Simulation summary

We ran r2SCAN meta-GGA on tetragonal Ni15Al4Sb (P4/mmm) and found that its energy of formation is -0.36 eV/atom.